Calculated properties

- Zn2SnO4 (P4122) with Ta on 6.25% of the Sn sites (7.7×10²⁰ cm⁻³), periodic array of neutral dopants, at the undoped r2SCAN lattice: r2SCAN meta-GGA (remark: not checked against measurements) change in Fermi level penetration into the conduction band caused by the spin–orbit interaction (undoped host, rigid-band model, matched electron concentration) 0.000 eV
- the reactant complex of the gas-phase protolysis Zr(NH2)2F2 + NH3 → Zr(NH2)3F + HF, singlet: ωB97X-D3(BJ) r(H–F) for the bond made in the reaction 2.91 angstrom, Mayer bond index of the H-F bond that the reaction creates 0.00
- alpha-Al2O3 in R-3c, Y on the Al site paired with Zn on the Al site, charge-state-specific ground-state geometry: HSEsol (remark: not checked against measurements) V_rel (q = -1, EF = VBM) 18.5 Å3, defect relaxation volume in charge state -1 at EF = E_CBM 10.6 Å3, biaxial strain coefficient of the formation energy ((001) plane, tensile strain positive) in charge state -1, Fermi energy at the valence-band maximum -639 meV/%, dE_f/dε for uniaxial stress ∥ [100] (ε > 0 in tension, q = -1, EF = E_VBM, min. over orientations) -244 meV/%, upper limit over orientations of the formation energy vs. tensile strain slope, uniaxial stress along [100], charge -1, Fermi energy at the valence band edge -204 meV/%
- aqueous-phase scission of the germanium–silicon bond in Ge(SiH3)(OH)2-SiH3 (a molecular model for SiGe) by the HF2⁻ ion, 6 additional explicit water molecules, 1 M etchant, associative mechanism: ωB97M-V/SMD//B3LYP-D4 (remark: this method missed its lab check; no saddle was found, so a constrained structure stands in for it) first transition-state free energy referenced to the reactants at infinite separation (germanium–fluorine bond formation, 25 °C) 63.3 kJ/mol
- Si2Cl6 on Ni/Si-terminated NiSi(111) in the presence of preadsorbed PF3 (2.6 × 10¹⁴ cm⁻²), 1.16 nm² surface supercell: rev-vdW-DF2 longest Cl-Si bond length in the adsorbate 2.06 angstrom, Si–Si bond distance in the adsorbate 2.35 angstrom
- α-PbO2-type TiO2 with 2 Y for Ti and 1 W for Ti in 16 formula units, lowest arrangement found, stress-free, space group P1: HSE06 on r2SCAN+rVV10 geometries (remark: not checked against measurements; the α-PbO2-type cell is partly reconstructed; the α-PbO2-type cell's phonons weren't tested) theoretical band-gap energy 4.2 eV
- anosovite-type Ta3N5, Au on the Ta site, 8f Wyckoff site, 6 N neighbours, mean distance 2.09 Å: DD-RSH-CAM (remark: a further charge may be stable) most positive thermodynamically stable charge state 0.00 e, lower limit of the stable charge states -4 e
- NH3 adsorbed on Al/Ru-terminated RuAl(110), 1.01 nm² surface supercell: harmonic free energies on RPBE//rev-vdW-DF2 (remark: not checked against measurements; rough, and ignores reactions) thermodynamic equilibrium coverage (T = 200 °C, p = 10 Pa NH3) 0.0 per nm², thermodynamic equilibrium coverage (T = 300 °C, p = 10 Pa NH3) 0.0 per nm², thermodynamic equilibrium coverage (T = 400 °C, p = 10 Pa NH3) 0.0 per nm²
- ligand exchange [WO2(C2HO4)(C2O4)(OH)]²⁻ + C2H2O4 → [WO(C2O4)3]²⁻ + 2 H2O in water, ligand, in any protonation state: oxalate: r2SCAN-D4/SMD//B3LYP-D4 with no outer waters (remark: not checked against measurements, and ωB97M-V/SMD's mean absolute error on binding constants is 9.3 log units) log10(Keq) at T = 25 °C 1.9
- bare Rh(111), C atom (bonded to 3 H and Pt; one of 2 alike) of intact adsorbed Pt(MeCp)Me3, coverage 1.01 per nm²: r2SCAN+rVV10 (remark: partly dissociated, with a bond stretched by over 18%) d(C–H) 1.09 angstrom, d(C–Pt) 2.09 angstrom, height z (z = 0 at the top heavy atom of the adsorbate-free surface) 3.9 angstrom
- Fe_3/ML-WS2 (ML = monolayer), non-reacted adsorption configuration: DFT (PBEsol) (remark: the same calculation in r2SCAN+rVV10 missed its lab check; rests on an intact structure that is metastable against reacting with the surface; the flat form isn't level) E(heaped or upright) − E(flat-lying) 0.34 eV
- α-quartz SiO2 in P3221, C on Si's site next to interstitial F, net spin 1 μB at charge -2 and 0 μB at charge -3: HSE06 hybrid DFT (remark: it has rearranged away from the named sites; the pair isn't bound at some charges; an unsure charge correction; such values missed their lab check) Franck–Condon relaxation energy in charge state -2 after a vertical transition from charge state -3 3.33 eV